First-principles data

## NaSr2CrF8 (P21/c)
r2SCAN+U results
first-order pressure coefficient of the electronic gap: 10.8 meV/GPa
theoretical band-gap deformation potential dE_g/d ln V: -0.56 eV
theoretical a<sub>V</sub> (lowest direct gap): -0.58 eV
fractional change in magnetic moment per fractional change in volume: 0.02
incompressibility K: 51.8 GPa

## CF-type CaAl<sub>2</sub>O<sub>4</sub>
r2SCAN meta-GGA results
first-order pressure coefficient of the electronic gap: 5.4 meV/GPa
theoretical band-gap deformation potential dE_g/d ln V: -1.11 eV
theoretical a<sub>V</sub> (lowest direct gap): -1.11 eV
incompressibility K: 205 GPa

## SrCrTeO<sub>6</sub> (P-31c)
r2SCAN meta-GGA results
first-order pressure coefficient of the electronic gap: -3.8 meV/GPa
theoretical band-gap deformation potential dE_g/d ln V: 0.37 eV
theoretical a<sub>V</sub> (lowest direct gap): 0.29 eV
fractional change in magnetic moment per fractional change in volume: 0.24
incompressibility K: 95.8 GPa

## PtAu<sub>2</sub>F<sub>8</sub> (P-1)
r2SCAN+rVV10 results
first-order pressure coefficient of the electronic gap: 50.3 meV/GPa
theoretical band-gap deformation potential dE_g/d ln V: -2.13 eV
theoretical a<sub>V</sub> (lowest direct gap): -2.21 eV
incompressibility K: 42.4 GPa

## NaFeCl<sub>4</sub> (P2<sub>1</sub>2<sub>1</sub>2<sub>1</sub>)
r2SCAN+U+rVV10 results
first-order pressure coefficient of the electronic gap: -48.1 meV/GPa
theoretical band-gap deformation potential dE_g/d ln V: 0.78 eV
fractional change in magnetic moment per fractional change in volume: 0.03
incompressibility K: 16.3 GPa

## Y<sub>2</sub>H<sub>4</sub>S (R-3m)
r2SCAN meta-GGA results
first-order pressure coefficient of the electronic gap: -8.3 meV/GPa
theoretical band-gap deformation potential dE_g/d ln V: 0.75 eV
theoretical a<sub>V</sub> (lowest direct gap): 0.61 eV
incompressibility K: 91.1 GPa

## CdGeN<sub>2</sub> (Pna2<sub>1</sub>)
r2SCAN meta-GGA results
first-order pressure coefficient of the electronic gap: 36.8 meV/GPa
theoretical band-gap deformation potential dE_g/d ln V: -5.97 eV
theoretical a<sub>V</sub> (lowest direct gap): -5.05 eV
incompressibility K: 162 GPa

## C<sub>22</sub>H<sub>15</sub>Cl<sub>2</sub>O<sub>6</sub>P (P1)
r2SCAN+rVV10 results
first-order pressure coefficient of the electronic gap: -74.7 meV/GPa
theoretical band-gap deformation potential dE_g/d ln V: 0.88 eV
theoretical a<sub>V</sub> (lowest direct gap): 0.94 eV
incompressibility K: 11.8 GPa